First-principles data

[r2SCAN] B2 AlRu, Sb_{Ru} defect (remark: not checked against measurements): Ω_rel = 9.1 Å³, formation energy sensitivity to equibiaxial tensile strain in the (001) plane, ∂E_form/∂ε = -135 meV/%, strain coefficient of the formation energy for uniaxial stress along [100], tension positive = -46 meV/%
[r2SCAN] amorphous indium gallium zinc oxide with an atomic ratio of In:Ga:Zn = 1:3:2, H atom (neighbours Ga at 1.72 Å (which has 3 O), Ga at 1.74 Å (3 O); nearest O at 2.66 and 2.68 Å) at an O vacancy holding one H (charge +1; as H on metal; the missing O was bonded to 1 In and 2 Ga; nearest metals Ga at 1.9 Å, Ga at 1.9 Å, In at 2.7 Å, Zn at 3.4 Å and In at 3.5 Å) (remark: such values missed their lab check, which had only other elements; a learned potential made the glass): C_Q(²H) = 0.070 MHz, asymmetry parameter of the nuclear quadrupole interaction = 0.27
[r²SCAN+rVV10//rev-vdW-DF2] BHI2 on Mo(321) (remark: the same calculation in rev-vdW-DF2 missed its lab check; some starts fell apart, so it may be short-lived): chemisorption or physisorption energy (negative if bound) = -1.57 eV, energy of formation from HI(g), BH3(g) and H2(g) = -2.83 eV
[ωB97X-D3(BJ)] gaseous TaF4(SMe)⁻, doublet, anion of: tetrafluoro(methanethiolato)tantalum: Hirshfeld charge q(Ta) = 0.56 e, minimum Hirshfeld charge on a single F atom = -0.35 e, maximum Hirshfeld partial charge among the F atoms = -0.29 e, Hirshfeld charge on the methanethiolato ligand = -0.30 e, Hirshfeld ρs(Ta) = 0.74, lowest Hirshfeld spin population among the fluorine atoms = 0.01
[r²SCAN+rVV10] CH2/monolayer MoS2, freestanding, coverage 0.72 per nm², intact: net atoms-in-molecules (Bader) charge on the adsorbate = -0.17 e, vacuum energy level shift on adsorption = -0.11 eV, size of the Hirshfeld-partitioned spin moment on the adsorbed species = 0.00 μ_B
[PBEsol + transition-state theory with r²SCAN vibrations] nickel silicide (Ni2Si) (Pnma, #62), 0.2 at.% excess Ni (remark: the same calculation in r2SCAN missed its lab check on diffusion in compounds; a lower path may exist): Ea(Df.u., ∥ a, 300 °C) for net transport of whole formula units, non-tracer = 2.64 eV, log10 of the mass-transport (not tracer) diffusion coefficient of whole formula units in cm²/s at 100 °C along the a axis = -37.8, log10 of the mass-transport (not tracer) diffusion coefficient of whole formula units in cm²/s at 300 °C along the a axis = -25.4, log10 of the mass-transport (not tracer) diffusion coefficient of whole formula units in cm²/s at 400 °C along the a axis = -22.0
[B3LYP-D4/C-PCM] second transition state in the aqueous oxidation of the Si-Si bond of Si(OH)-Si across the dimer of a nine-atom cage cut from Si(100) and capped with H (a cluster model of silicon) by HO2⁻, 3 further explicit waters, etchant at 1 mol/L, multistep oxidation; at this point: Si-O forms, Si-Si breaks, O-O breaks and H transfer: Si–Si(leaving group) distance = 2.548 Å, magnitude of the unstable-mode frequency = 377 cm^-1
[ωB97M-V//ωB97X-D3(BJ)] the gas-phase dissociative ionization e⁻ + NHF → NF + H⁺ + 2 e⁻ (remark: not checked against measurements): minimum energy thermochemically required for the reaction at 0 K = 16.63 eV
[r²SCAN on r²SCAN+rVV10 geometries] hydrogenated amorphous silicon carbonitride (SiCN:H) with 39% H (modelled as Si36N22C28H54), reaction Si-CH3 + CH3OH → Si-OCH3 + CH4 of one molecule with one Si-CH3 bond, at one 1.86 Å bond picked as typical, with the attacked Si bonded to 3 N and 1 C, and the leaving C to 3 H and 1 Si at angles of 109°, 112° and 113° to the bond (remark: barely checked against measurements; the glass is a bond-switching model; probably about 0.2 eV too low, to judge by coupled cluster on molecules): E(TS) − E(free molecule) − E(empty glass) = 2.09 eV, energy barrier relative to the most stable pre-reaction complex at the bond = 2.39 eV
[r²SCAN+rVV10//rev-vdW-DF2] CoSi2(110) slab with Co/Si termination and an adsorbed layer of Co atoms, 1.21 nm² cell (remark: not checked against measurements; lies above a mixture of thinner and denser layers in rev-vdW-DF2; may include the slab's own magnetism): mean formation energy per adsorbate at 12.4 per nm², against Co(s) = 0.16 eV
[ωB97M-V//ωB97X-D3(BJ)] the gas-phase dissociation SiF(OMe)3⁺ → Si(OMe)3 + F⁺ (remark: not checked against measurements): 0 K dissociation energy = 14.52 eV
[r²SCAN+rVV10] WCl6 on a Si(100)-(2×1) slab whose dimer atoms each carry one H, coverage 0.85 per nm², intact (remark: the gap nearly closes, so it's sensitive to the cell and method): E_def,surf = 0.02 eV, E(adsorbate in adsorbed geometry) − E(relaxed free adsorbate) = 0.01 eV, adsorbate-slab interaction energy, excluding deformation energies = -0.57 eV, nonlocal correlation contribution to the adsorption energy (dispersion) = -0.41 eV